DFT results

Within rev-vdW-DF2, the band of the Si-Si stretch of SiH3 bonded to Si (mixed with the motion of the slab's own bonds; Si-Si stretch of SiH2 bonded to two Si; one mode per cell) at the reacting site before the step Si2H5* → SiH* + SiH4(g) (at two bonded surface atoms (Si-Si2H5 and Si-H)) on otherwise H-covered Si(110) (1.3 nm² cell) (remark: not checked against measurements; less sure, as it couples to atoms that were held) is found to have an infrared intensity I⊥ (per cell, field perpendicular to the surface plane) of 0.3 km/mol.

Within DFT (PBEsol), the band of the Si-O stretch of OH bonded to Si (mixed with the bend of OH bonded to Si; motion of the slab's own bonds; 5 modes per cell) at the reacting site before the step O-H* + Hf(OMe)4 → O-Hf(OMe)3* + MeOH on α-cristobalite SiO2(101) with 4.9 single silanols per nm² (1.6 nm² cell) (remark: not checked against measurements) is found to have an infrared intensity I⊥ (per cell, field perpendicular to the surface plane) of 270 km/mol.

The band of the symmetric N-H stretch of NH2 bonded to Si (3 modes per cell) on amorphous Si₃N₄ with 4.3 NH₂/nm² and 4.3 NH/nm² (1.2 nm² cell) was studied in rev-vdW-DF2 (remark: not checked against measurements; one small patch, and a learned potential made the glass), where its infrared intensity I⊥ (per cell, field perpendicular to the surface plane) equals 5.9 km/mol.